Compound & Space group & System & Functional & Remark & Result & experimental value \\
\hline
monoclinic Mn3FeSn2F12 & No. 5 & - & DFT (PBEsol) & doubtful: the cell and its end members may not have kept one structure & energy of mixing from Mn2SnF6 and Fe2SnF6 in the P-31m structure 14.44 meV/atom & - \\
(110) tetragonal Rh2ZnGe surface & No. 123 & 4.2 Å slab & hybrid DFT (HSE06) & - & density of states within about 0.2 eV of the Fermi level 0.473 states/eV per atom & - \\
(110) tetragonal CoCu3Al4 surface & No. 123 & 4.1 Å slab & r2SCAN+rVV10 & - & net moment 0.15 μB per atom & - \\
triclinic HgTl4S2 & No. 2 & - & hybrid DFT (HSE06) & - & calculated band gap 0.98 eV & - \\
(010) monoclinic LiAg3Ru2O6 surface & No. 12 & 8.9 Å slab & DFT (r2SCAN) & - & density of states within about 0.2 eV of the Fermi level 0.295 states/eV per atom; spin polarisation near the Fermi level -39.86 %; largest spin moment on one atom 1.043 μB & - \\
tetragonal LaCrFeP2 & No. 119 & substitutional tungsten on the chromium site (W_Cr), sublattice concentration 1/5 & vdW-DF2 & - & density of states within about 0.4 eV of the Fermi level 0.825 states/eV per atom; spin polarisation near the Fermi level -13.14 %; net spin moment of the cell 11.37 μB; largest spin moment on one atom 1.485 μB & - \\
SnHg3S4 & I-42m & (100) surface, 15.0 Å film & hybrid DFT (HSE06) & doubtful: it includes the strain energy of another functional's geometry & surface energy 0.21 J/m² & - \\
BaSr3S4 & P4/mmm & (110) surface, 6.1 Å film & HISS & - & electron affinity 1.28 eV & - \\
(110) cubic LaScAgGa surface & No. 216 & 5.1 Å slab & HISS & doubtful: it includes the strain energy of another functional's geometry & surface energy 0.93 J/m² & - \\
TaW4S8Se2 & P1 & P substituting for Se (site 2 of 2), 1 in 4 & rVV10 & doubtful: the average over energy may be far from the value at the Fermi level itself, and can even change the other way & density of states within about 0.4 eV of the Fermi level 0.320 states/eV per atom & - \\
(010) monoclinic KHO surface & No. 14 & 3.9 Å slab & HSEsol & doubtful: it includes the strain energy of another functional's geometry & surface energy 0.22 J/m² & - \\
δ-FeAl3Si2 & No. 60 & substitutional zinc on the iron site (Zn_Fe), 25% Zn substitution & DFT (r2SCAN) & - & density of states within about 0.4 eV of the Fermi level 0.272 states/eV per atom & - \\
L12 YPd3 & No. 221 & - & hybrid DFT (HSE06) & - & calculated band gap 0.00 eV & band gap 0 eV (a metal, no gap) \\
Pt3Ag2 & - & thin (0001)-oriented layer, approximately 12 Å thick, with Ru on the outermost Pt sites & hybrid DFT (HSE06) & - & net moment 0.78 μB per atom & - \\
Nb5MoSn2 & P-4m2 & neutral C interstitial, 32-atom cell, from the pure elements & hybrid DFT (HSE06) & doubtful: it includes the strain energy of another functional's geometry & defect formation energy 0.93 eV & - \\
(10-11) Nb6Ni7 mu phase surface & - & 12.4 Å slab & HISS & doubtful: it includes the strain energy of another functional's geometry & surface energy 2.73 J/m² & - \\
monoclinic Nb3Mo2CrC6 & No. 12 & - & hybrid DFT (HSE06) & - & volume 10.8 Å³ per atom & - \\
(100) tetragonal VRuNiGa surface & No. 119 & 5.7 Å slab & DFT (r2SCAN) & - & mean distance to the nearest neighbour 2.425 Å; distance between the film's outermost nuclei 4.253 Å; shortest distance between two atoms 2.343 Å & - \\
monoclinic CdHgZn2Te3Se & No. 6 & - & DFT (PBEsol) & - & bulk modulus 48 GPa & - \\
hexagonal molybdenum mononitride (MoN) & No. 194 & substitutional strontium on the molybdenum site (Sr_Mo) (site 1 of 2), sublattice concentration 1/16 & AM05 & doubtful: it includes the strain energy of another functional's geometry & substitution energy 2.21 eV & - \\
orthorhombic InGaAs2 & No. 65 & - & hybrid DFT (HSE06) & - & energy of formation -0.33 eV per atom & - \\
hexagonal Mn7As4 & No. 187 & - & DFT (r2SCAN) & doubtful & density of states within about 0.4 eV of the Fermi level 0.564 states/eV per atom & - \\
YZr5Ti6Ir6 & P-1 & close pair & hybrid DFT (HSE06) & doubtful: it includes the strain energy of another functional's geometry & interaction energy of the pair (negative for attraction) -0.068 eV & - \\
YTeBr & Pmmn & sheet, 2 layers & mBEEF & - & electron affinity 4.08 eV & - \\
tetragonal IrCo4 & No. 87 & - & PET-OMat-S (machine-learned potential) & - & volume 11.7 Å³ per atom & - \\
rhombohedral sodium hexachloropalladate(IV) (Na2PdCl6) & No. 148 & two-dimensional (2D) nanosheet, 3 monolayers & rVV10 & - & electron affinity 6.36 eV & - \\
orthorhombic strontium orthosilicate (Sr2SiO4) & No. 70 & - & PBEsol+D3(BJ) & doubtful: it includes the strain energy of another functional's geometry & energy of formation -3.10 eV per atom & Sr2SiO4 (phase not stated): formation enthalpy -2304.5 kJ/mol (298 K) \\
In5Ga3Te8 & I4/mmm & neutral Te vacancy (next to 1 Ga and 5 In), 32-atom cell, from the pure elements & hybrid DFT (HSE06) & doubtful: it includes the strain energy of another functional's geometry & defect formation energy 1.65 eV & - \\
(100) CrB-type niobium monoboride surface & No. 63 & 8.2 Å slab & optB88-vdW & - & work function 4.24 eV & NbB (Cmcm): work function 3.61 eV (298 K) \\
LiCu2TaS4 & P-42m & - & DFT (PBEsol) & - & volume 22.2 Å³ per atom & - \\
Zn3SSe2 & I-4m2 & (100) surface, 3.9 Å film & DFT (r2SCAN) & - & surface energy 0.37 J/m² & - \\
chalcopyrite silver gallium sulfide & - & substitutional tellurium on the gallium site (Te_Ga), sublattice concentration 1/8 & r2SCAN+rVV10 & - & net spin moment of the cell 1 μB; largest spin moment on one atom 0.250 μB & - \\